DFT results

Within DFT-r2SCAN, YTh3C4 [R-3m] is found to have a net spin moment of 0.00 μB/atom.
BiMg2ScMo6O24 [Pc] was studied in DFT-r2SCAN, where its net spin moment equals 0.00 μB/atom.
AlIrNiMg2 [I4mm, No. 107] was studied in DFT-r2SCAN, where its net spin moment equals 0.00 μB/atom.
TiSmO2N [Pc, No. 7] was studied in DFT-r2SCAN (remark: 4f moments left out), where its net spin moment equals 0.00 μB/atom.
Within DFT-HSE06, Ag4SO4Te [P213, No. 198] is found to have a net spin moment of 0.00 μB/atom.
Within DFT-r2SCAN, Ti8Ge3N6 [P-6m2, No. 187] is found to have a net spin moment of 0.00 μB/atom.
Within r²SCAN+rVV10, In4ScAg5S10 [I-42d, No. 122] is found to have a net spin moment of 0.00 μB/atom.
Ba3(BO3)2 [R-3c] was studied in DFT-r2SCAN, where its net spin moment equals 0.00 μB/atom.
TlAgCuNa3As2 [P1, No. 1] was studied in DFT-r2SCAN, where its net spin moment equals 0.00 μB/atom.
Within DFT-r2SCAN, Ta3Li3O8 [R-3m, No. 166] is found to have a net spin moment of 0.00 μB/atom.
Within DFT-r2SCAN, La2Ca3Sb3O14 [C2/m, No. 12] (remark: the magnetic order is undecided) is found to have a net spin moment of 0.05 μB/atom.
V2U2CuKO12 [Pc, No. 7] was studied in DFT-r2SCAN, where its net spin moment equals 0.00 μB/atom.